Task: estimate the CCSD(T)//ωB97X-D3(BJ) result for the gas-phase ion-pair formation e⁻ + InCpMe2 → InCpMe⁺ + CH3⁻ + e⁻ (remark: not checked against measurements).
Answer: thermochemical threshold E$_{th}$(0 K) 8.29 eV

Task: estimate the PBE0-D3(BJ)//ωB97X-D3(BJ) result for the gas-phase dissociative electron attachment e⁻ + MgCp2(OH2) → MgCp(OH2)⁻ (as loosely held pieces) + Cp (remark: not checked against measurements).
Answer: thermochemical threshold E$_{th}$(0 K) 2.31 eV

Q: What does PBE0-D3(BJ)//ωB97X-D3(BJ) give for the gas-phase dissociative electron attachment e⁻ + WCl5(OtBu) → WCl5⁻ + OtBu (remark: not checked against measurements)?
A: The thermochemical threshold E$_{th}$(0 K) is -0.36 eV.

Q: What does CCSD(T)//ωB97X-D3(BJ) give for the gas-phase dissociative electron attachment e⁻ + GeMe3(NHMe) → GeMe2(NHMe)⁻ + CH3 (remark: not checked against measurements)?
A: The thermochemical threshold E$_{th}$(0 K) is 2.05 eV.

Task: estimate the PBE0-D3(BJ)//ωB97X-D3(BJ) result for the gas-phase dissociative electron attachment e⁻ + Nb(O)H(OiPr)2 → Nb(O)H(OiPr)⁻ + OiPr (remark: not checked against measurements; a ground state's spin is unsure).
Answer: thermochemical threshold E$_{th}$(0 K) 3.67 eV

Q: What does r2SCAN-D4//ωB97X-D3(BJ) give for the gas-phase dissociative ionization e⁻ + TeCl(SMe) → TeCl + SMe⁺ (rearranged) + 2 e⁻ (remark: not checked against measurements)?
A: The thermochemical threshold E$_{th}$(0 K) is 10.19 eV.

Task: estimate the CCSD(T)//ωB97X-D3(BJ) result for the gas-phase dissociative electron attachment e⁻ + InCl(NMe3) → In(NMe3)⁻ (as loosely held pieces) + Cl (remark: not checked against measurements).
Answer: thermochemical threshold E$_{th}$(0 K) 4.55 eV

Task: estimate the PBE0-D3(BJ)//ωB97X-D3(BJ) result for the gas-phase dissociative electron attachment e⁻ + Ru(NH2)(hfac)(CO)2 → Ru(NH2)(CO)2⁻ + hfac (hfac: hexafluoroacetylacetonato) (remark: not checked against measurements).
Answer: thermochemical threshold E$_{th}$(0 K) 1.62 eV